DFT results

## V2N (vanadium nitride) (space group P-31m, #162), interstitial C atom (C(i)), in equilibrium with CH4 and H2 at 1 bar each, compound phases excluded
r2SCAN+rVV10 on rescaled r2SCAN geometries results
remark: not checked against measurements; the lowest interstitial has a host atom off its site, which may take a high barrier to reach; in the undisturbed crystal it would dissolve less, bind to vacancies more strongly and perhaps move faster; beyond the dilute limit, so only a formal value
log10 of the solubility in C atoms per host atom (400 °C): -0.4
log10 of the solubility in C atoms per host atom (800 °C): 2.0